Simulation summary

gas-phase dissociative electron attachment e⁻ + SnMeEt → SnMe⁻ + C2H5
functional: r²SCAN-D4//ωB97X-D3(BJ)
remark: not checked against measurements
thermochemical threshold at 0 K: 0.90 eV

clean Ru(0001) surface, reaction Ru(dmpd)2 → C14H21Ru* + H* (by C-H scission; Ru(dmpd)2 = bis(2,4-dimethylpentadienyl)ruthenium), surface cell area 1.01 nm²
functional: rev-vdW-DF2//r²SCAN+rVV10
remark: not checked against measurements
reaction energy with the products still adsorbed and the surface annealed, referenced to the separated reactants: -3.70 eV

the reaction Mo((CH3)3CN)* → Mo* + (CH3)3CN* on Mo(111)
functional: optB88-vdW//rev-vdW-DF2
remark: the same calculation in rev-vdW-DF2 missed its lab check
reaction barrier measured from the adsorbed reactant: 0.82 eV

a-SiO2 (4.1 OH/nm²), N,N-dimethylaniline adsorbed, surface cell area 1.45 nm²
functional: transition-state theory on r²SCAN+rVV10
remark: not checked against measurements; one patch of a glass that a learned potential made; the slab has a lower form
Arrhenius Ea for molecular desorption at 250 °C: 0.98 eV
lg(A/s⁻¹) for desorption of the undissociated molecule, T = 250 °C: 17.6
log10 k_des (k_des in s⁻¹) for desorption of the intact molecule at 150 °C: 5.9
log10 k_des (k_des in s⁻¹) for desorption of the intact molecule at 250 °C: 8.1
log10 k_des (k_des in s⁻¹) for desorption of the intact molecule at 350 °C: 9.6
log10 k_des (k_des in s⁻¹) for desorption of the intact molecule at 450 °C: 10.7

t-HfO2 (100) slab in vacuum (P42/nmc, 8 cation layers), (a, b, c) = (3.6, 3.6, 5.2) Å for indexing, 2:1 F-for-O exchange on both faces, 1 O replaced per face per 37 Å² cell
functional: r²SCAN+rVV10
remark: not checked against measurements; it may have no barrier to the lower form; only metastable
mean bond length of F bound to 1 cation (at the face with the higher vacuum level): 1.90 Å
mean Bader charge of F bound to 1 cation (at the face with the higher vacuum level): -0.69 e
mean d(M–O_3c) on the higher-E_vac face: 2.08 Å
avg. O Bader charge (bound to 3 cations, higher-E_vac face): -1.30 e

second intermediate in the aqueous cleavage of the Sn-O bond of Sn(OH)3-OSn(OH)3 (a cluster model of SnO2) by HF2⁻ with NH4⁺, 3 further explicit waters, etchant at 1 mol/L, its parts already together, a path on which the metal first binds the new group; at this point: with the bond whole and a new group other than water on the metal
functional: ωB97M-V/SMD//B3LYP-D4
Wiberg bond index of the Sn–O bond to the leaving group: 0.41
net atomic charge of the tin centre from intrinsic atomic orbitals: 2.01 e
IAO partial charge of the leaving oxygen atom: -0.86 e

amorphous mixed oxide of indium, gallium and zinc in the atomic proportions 4:2:3, O atom (bonded to 3 In and 1 Zn; 2.91 Å from the defect) at interstitial H (charge +1; as a hydroxyl; nearest metals Zn at 2.4 Å, Zn at 2.5 Å, Ga at 2.6 Å, In at 2.7 Å and In at 2.8 Å)
functional: HSE06 on r²SCAN geometries
remark: such values missed their lab check; a learned potential made the glass; the sign means little, as η is near 1
¹⁷O quadrupolar coupling constant C_Q: -0.79 MHz

gaseous SiF2ClBr⁺, doublet, cation of: bromochlorodifluorosilane
functional: ωB97X-D3(BJ)
Hirshfeld spin population on the Cl atom: 0.24
Hirshfeld spin population on the Br atom: 0.75

single gas-phase pair of neutral Si and Zn atoms, lowest-lying electronic state obtained
functional: scalar-relativistic r²SCAN
HOMO eigenvalue at an interatomic distance of 1.8 Å: -5.33 eV
HOMO eigenvalue at an interatomic distance of 2 Å: -5.10 eV
HOMO eigenvalue at an interatomic distance of 2.2 Å: -4.92 eV

gas-phase reaction Si(CH3)2(N(CH3)2)2 + cyclo[OSiH2OSiH2OSiH2] → Si(CH3)2(N(CH3)2)(OSiH2OSiH2OSiH2N(CH3)2), second reactant: a molecular model of a siloxane ring of three Si; surface modeled: silica
functional: ωB97M-V//ωB97X-D3(BJ)
remark: not checked against measurements
enthalpy of activation at 298 K (singlet pathway, from separated reactants): 50.3 kJ/mol

single gas-phase pair of neutral Sr and Ba atoms, ΔE = E_pair − ΣE_atom, lowest electronic state identified
functional: scalar-relativistic ωB97M-V
remark: not checked against measurements
E_int at R = 3.75 Å: 0.393 eV

Si (silicon), aluminum substitutional neighboring interstitial chromium, charge +1, spin 2, about Cs symmetry, nucleus: Si with 3 Si at 2.35 to 2.37 Å, 1 Al at 2.55 Å and 1 Cr at 2.65 Å, 2.65 Å from the atom with the most spin, mean of 2 alike
functional: DD-PBE0 on HSE06 geometries
site spin magnetisation (Voronoi-cell integration): 0.012 electrons

amorphous In-Ga-O with In:Ga = 1:1, O atom (bonded to 3 In and 1 Ga; 3.12 Å from the defect) at interstitial H (charge +1; as a hydroxyl; nearest metals In at 2.6 Å, In at 2.7 Å, In at 2.7 Å, In at 3.0 Å and Ga at 3.0 Å)
functional: HSE06 on r²SCAN geometries
remark: such values missed their lab check; a learned potential made the glass; includes a lasting rearrangement of the glass
¹⁷O quadrupolar coupling constant C_Q: -2.00 MHz

gas-phase reaction ScCp2(vinyl) → ScCp2 + vinyl
functional: PBE0-D3(BJ)
remark: not checked against measurements
BDE_298: 287.8 kJ/mol
molar reaction entropy Δ_rS_m at 298 K and 1 bar: 186 J/(mol K)

addition of NH3 to [Hg(NH3)5]²⁺ to form [Hg(NH3)6]²⁺ in aqueous solution
functional: LC-ωPBE-D3(BJ)/SMD//B3LYP-D4 with no outer waters
remark: the same calculation in ωB97M-V/SMD missed its lab check; the method's mean absolute error on like measurements is 8.8 log units
common logarithm of the equilibrium binding constant at 25 °C: -2.9

Ge–N bond scission by HCl(aq) in the Ge(OH)3-NHGe(OH)3 cluster model of an oxidized Ge nitride surface, explicit solvation by 3 extra waters, 1 molar etchant in preassociated form, associative channel
functional: ωB97M-V/C-PCM//B3LYP-D4
remark: this method missed its lab check
ΔG(separated reactants → reactant complex) at 25 °C: 0.7 kJ/mol
G_rel of the 1st TS (forming Ge–Cl bond, 25 °C, zero at separated reactants): 3.2 kJ/mol
relative Gibbs energy of the intermediate adduct (25 °C, separated reactants taken as zero): -22.7 kJ/mol
G_rel(TS2) at 25 °C (Ge–N bond rupture, isolated reactants = 0): 2.9 kJ/mol
Gibbs free energy of the product complex relative to the separated reactants at 25 °C: -12.4 kJ/mol

cubic SrTiO3 (Pm-3m), Si on Ti's site
functional: r²SCAN with HSE06 band edges
maximum stable charge state: 2 e
q_min (lowest stable charge state): 0.00 e

an isolated pair of neutral He and Ba atoms, lowest electronic state found, classical scattering by the repulsive part of the potential, He striking Ba at rest, by laboratory energy
functional: scalar-relativistic r²SCAN
remark: not checked against measurements
Sn(E = 103 eV): 11.5 eV Å²
Sn(E = 309 eV): 17.1 eV Å²
Sn(E = 1029 eV): 22.3 eV Å²
Sn(E = 3087 eV): 25.0 eV Å²

the aqueous cleavage of the Si-Cl bond of Si(OSiH3)2(OH)-Cl (a cluster model of SiO2 with leftover Cl) by water, 3 further explicit waters, in pure water, an alternative to the lowest path found, direct path with no adduct
functional: PBE0-D3(BJ)/SMD//B3LYP-D4
remark: this method missed its lab check
Gibbs free energy of activation ΔG‡ at 25 °C for the greatest climb from the reactants or any previously reached minimum: 49.8 kJ/mol

clean Rh(111) surface, Ta atom (bonded to 5 F, and to Rh of the surface) of intact adsorbed TaF5, adsorbate coverage of 1.01 per nm²
functional: PBEsol ΔSCF on r²SCAN+rVV10 geometries
remark: its lab check passed, but had no case like this; its calibration, in a metal, may not carry over; less sure for a transition metal in a compound
Ta 4f7/2 binding energy (referenced to the Fermi level, calibrated to one measured line): 25.60 eV

the reaction AlH3(N(CH3)3)* → AlH3* + N(CH3)3* on Al/Sc-terminated Al3Sc(111) precovered with 10.3 Sc per nm², 1.16 nm² cell
functional: harmonic transition-state theory on optB88-vdW//rev-vdW-DF2
remark: the same calculation in rev-vdW-DF2 missed its lab check on clean surfaces' barriers; may be too fast, as any rise to the separated fragments isn't counted; further bonds break past the saddle
log10 of the reactive sticking probability at 300 °C: 0.0

Heusler AlZrCu2 (Fm-3m, No. 225), r2SCAN-optimized geometry
functional: r²SCAN with spin–orbit coupling + Boltzmann transport with a constant mean free path
remark: not checked against measurements
transverse ordinary magnetoresistance Δρ/ρ0 (three-axis mean, B × mean free path = 100 T·nm): 0.19 %
transverse ordinary magnetoresistance Δρ/ρ0 (three-axis mean, B × mean free path = 1000 T·nm): 11 %
ordinary (orbital) longitudinal magnetoresistance averaged over three axes at a field–mean-free-path product of 100 T nm: 0.27 %
ordinary (orbital) longitudinal magnetoresistance averaged over three axes at a field–mean-free-path product of 1000 T nm: 14 %

Sc-substituted GaN in the layered hexagonal phase, kept flat, with Sc at 8.33% cation-site occupancy, in-plane lattice fixed to that of wurtzite (0001) at 0% biaxial strain, one Ga44Sc4N48 special quasirandom structure
functional: HSE06 on r²SCAN+rVV10 geometries
remark: this method missed its lab check
theoretical energy gap (counting any defect levels): 3.27 eV

GaN in the layered hexagonal phase, with the layers constrained to be flat, film constrained in plane to the (0001) net of the wurtzite phase, equibiaxial strain +2%
functional: r²SCAN+rVV10
effective number of nearest neighbors of Ga: 3.1
mean bond length at Ga sites: 1.880 Å
effective number of nearest neighbors of N: 3.1
mean bond length at N sites: 1.880 Å

second intermediate in the aqueous cleavage of the Si-O bond of Si(OH)3-OGe(OH)3 (a cluster model of SiGe's oxide) by HF with H3O⁺, 3 further explicit waters, etchant at 1 mol/L, its parts already together, associative path; at this point: adduct
functional: B3LYP-D4/C-PCM
Si(central)–O(leaving) bond length: 1.870 Å
interatomic distance between Si and F in the new bond: 1.688 Å
angle between the newly bound group and the leaving group at the reaction center: 177 °

clean Si(001)-2×1, with its top layer of Sb, reaction In (adatom) + Sb (top layer) → In (top layer) + Sb (adatom) (incorporation of an adatom), 2.36 nm² cell
functional: RPBE//r²SCAN+rVV10
remark: not checked against measurements; includes a rearrangement of the surface
incorporation energy (negative if favourable): 0.76 eV

N dopant at the O site of amorphous In-Zn-O with cation ratio In:Zn = 1:2, EF = EC, relative to ½N2 and ½O2, O site with In neighbors at 2.11, 2.13, 2.26 and 2.32 Å in the pristine host
functional: r²SCAN
remark: a learned potential made the glass; not checked against measurements, and a related check on crystals missed; a single hole may be bound too weakly; one site in one model
defect formation energy, q = 0: 4.81 eV

tin atom replacing tellurium in a free-standing 2H-MoTe2 monolayer
functional: r²SCAN+rVV10
remark: a lower bound, as the guest's own compounds aren't counted; not checked against measurements
E^f[D^0] at the Mo-rich limit, with α-Sn as the Sn reservoir: 1.83 eV
E^f[D^0] at the Te-rich limit, with α-Sn as the Sn reservoir: 2.16 eV

B in the Σ = 5 (210) symmetric tilt boundary of fcc Cu, tilt axis [001], interstitial occupancy, solute areal density of 7.0×10¹⁴ cm⁻²
functional: r²SCAN + Landauer transport
remark: this method missed its lab check on pure metals' clean boundaries; may not be converged
excess specific resistance relative to the clean boundary: 0.276 fΩ m²
RA: 0.417 fΩ m²
average probability of electron reflection: 32.6 %
Landauer–Büttiker conductance per unit area: 0.7800 ×10¹⁵ S/m²

gaseous Ir(CO)(NH3)⁺, triplet, cation of: ammine(carbonyl)iridium
functional: B2GP-PLYP-D3(BJ)//ωB97X-D3(BJ)
remark: the singlet is spin-contaminated, so the true gap is probably about twice this
singlet energy relative to the triplet (without ZPE): 0.25 eV

dissociative electron attachment to gas-phase RhCl(PF3)2 yielding Cl⁻ and Rh(PF3)2
functional: r²SCAN-D4//ωB97X-D3(BJ)
remark: not checked against measurements
thermochemical threshold at 0 K: 0.26 eV

a Si dangling bond (backed by three C) near the interface of Al2O3 on 4H-SiC(0001), 0.9 Å into the 4H-SiC from interface 1, the Si face, (0001), of 4H-SiC against Al2O3, total charge +1, reaction: among the atoms of Si-H + H in a bond of the channel, a step that breaks C-H, Si-H and Al-O and forms O-H
functional: r²SCAN
remark: one path at one site in one model; not checked against measurements
energy of the initial state relative to the neutral dangling bond alone, H2 in the gas and a hole at the valence edge of 4H-SiC: -0.70 eV
energy of the final state relative to the neutral dangling bond alone, H2 in the gas and a hole at the valence edge of 4H-SiC: -2.20 eV